| crystal | space group | system | method | remark | total energy minus that of the I4/mmm configuration in which 57% of pairs are unlike [meV per atom] |
|---|---|---|---|---|---|
| Ta3Nb4N7 | I4/mmm | I4/mmm order with 19% unlike pairs | WC | doubtful: it includes the strain energy of another functional's geometry | 13.87 |